DFT results

crystal & functional & remark & result \\
\hline
CaF$_2$ (110)/SrBi$_2$Ta$_2$O$_9$ (100) interface & r2SCAN+rVV10 & - & shortest interfacial contact distance 2.25 Å \\
MoN (10$\bar{1}$0)–Ti (0001) interface & r2SCAN+rVV10 & this method failed its lab check & work of interfacial separation per unit area 4.98 J m⁻²; work of adhesion (capped at twice the metal surface energy) 4.81 J m⁻²; contact angle θ 0 deg \\
P-6m2 WN(10-10) on P4/mmm Ba2Nb5O9(001) & r2SCAN+rVV10 & - & interface separation energy 2.46 J m⁻²; shortest interfacial contact distance 2.16 Å; V$_{CPD}$ 1.98 eV \\
film of CuBr (100) on GaP (100), coincidence cell 2 & r2SCAN+rVV10 with dielectric-dependent hybrid r2SCAN band edges & not checked against measurements & valence band offset of the film with respect to the substrate 0.10 eV; conduction band offset of the film with respect to the substrate 0.47 eV \\